Computed values

MnCo5 in P4/mmm was studied in PBEsol (remark: doubtful), where its net magnetization equals 0.92 μB/atom.

the Pt3Ir (311) surface in #221 (11.7 Å thick film) was studied in PBEsol, where its surface formation energy equals 2.37 J/m2.

Ag3MgCa4 in #123 was studied in r2SCAN+SOC, where its DOS within ~0.4 eV of E_F equals 0.698 states/eV per atom.

Within HSE06, a (100) surface slab of Ni8Nb (thickness ≈ 11 Å, indexed as {110} in the underlying cubic cell, Cu substituted for the outermost Ni) is found to have a theoretical band gap of 0.00 eV.